Computed values

Calculations on SrPt2Hg3 (P6/mmm) (+1.12% shear strain between [0001] and [11-20]) with MS-B86bl yield a density of states within about 0.2 eV of the Fermi level of 0.392 states/eV per atom, an energy relative to the unstrained cell of 0.339 meV/atom and a shear stress of 0.426 GPa. Calculations on hexagonal CrAl2 (P6/mmm) with PBEsol yield a formation energy of 0.06 eV/atom. Calculations on rhombohedral ordered Cd0.2Zn0.8S (R3m) ([0001], [11-20] shear strain component = +1.8%) with PBEsol yield a lowest optical phonon at the zone centre (negative if imaginary) of 38.28 cm⁻¹. With r2SCAN, we obtain for orthorhombic BaLuCuSe3 (Cmcm) a lowest optical phonon at the zone centre (negative if imaginary) of 47.74 cm⁻¹. With HSE06, we obtain for monoclinic Li3LuAs2 (C2/m) a calculated band gap of 0.67 eV. With r2SCAN, we obtain for orthorhombic Ag4Zn2InGa (Cmmm) (+1.5% uniaxial deformation along [001], cell otherwise fixed) a mean distance to the nearest neighbour of 2.866 Å, a shortest distance from Zn to its first shell of neighbours of 2.855 Å and a longest distance from Zn to its first shell of neighbours of 3.003 Å. Calculations on rhombohedral BiFeO3 (R3c) (-3% biaxial strain in the (0001) plane, other dimensions held) with HSE06 (remark: doubtful: two programs disagree under PBEsol) yield a shortest distance from O to its first shell of neighbours of 1.922 Å. Measurements on RuO2 (P42/mnm) find a formation enthalpy of -305 kJ/mol. Calculations on tetragonal RuO2 (P42/mnm) with r2SCAN yield a formation energy of -1.18 eV/atom. With PET-OMAD-S (machine-learned potential), we obtain for hexagonal AuZn5 (P-62m) a lowest optical phonon at the zone centre (negative if imaginary) of 81.46 cm⁻¹. With PBEsol, we obtain for hexagonal WPt3 (P63/mmc) a formation energy of -0.24 eV/atom. With r2SCAN, we obtain for tetragonal ZrPd2Au (I4/mmm) (at a pressure of 20 GPa) (remark: without LO-TO splitting) a highest zone-center phonon frequency of 215 cm-1. Calculations on orthorhombic Sr2PdO4 (Cmmm) with AM05 yield a formation energy of -1.77 eV/atom. Calculations on KLiTe (P-6m2) with TPSSh yield a calculated smallest direct gap of 3.056 eV. With r2SCAN, we obtain for MgScIrRh (F-43m) (remark: without LO-TO splitting) a highest zone-center phonon frequency of 313 cm-1. Calculations on IrN2 (P21/c) (+2.4% uniaxial strain along [010]) with HSE06 yield a volume of 9.1 Å³/atom. With PBEsol, we obtain for tetragonal Mg2TiCu (I4/mmm) a bulk modulus of 71 GPa. With PBEsol, we obtain for VPd3Cu2 (P4/mmm) a formation energy of -0.17 eV/atom. Calculations on SrAgZnGa (R3m) with WC yield a calculated band gap of 0.00 eV. With PET-OMat-S (machine-learned potential), we obtain for phenacite-type Ge3N4 (-3% biaxial strain in (10-10), no Poisson relaxation) an energy relative to the unstrained cell of 31.42 meV/atom and a mean in-plane stress, positive in tension of -14.00 GPa. Calculations on TiPdNiGa (F-43m) with PBEsol yield an elastic constant C44 of 72.23 GPa, a Drude plasma energy (mean over directions) of 3.776 eV, a resistivity times mean free path, ρλ (mean over directions) of 10.49 10⁻¹⁶ Ω m² and a Poisson's ratio (Hill average) of 0.422. Calculations on monoclinic Mg2Bi3As (C2) with SCAN (remark: doubtful: the gap is so narrow that the bands may be inverted) yield a hole mass (harmonic mean over directions) of 0.120 m_e. Calculations on trigonal Tl2ZrF6 (P-3m1) (at a pressure of 2.5 GPa) with r2SCAN yield a change in volume of -6.553 %. Calculations on rhombohedral Li2Hg2PSb (R3m) with LDA yield a lowest optical phonon at the zone centre (negative if imaginary) of 21.59 cm⁻¹. With optPBE-vdW, we obtain for orthorhombic RuPtO4 (Cmmm) (at a pressure of 2 GPa) (remark: without LO-TO splitting) a highest zone-center phonon frequency of 702 cm-1.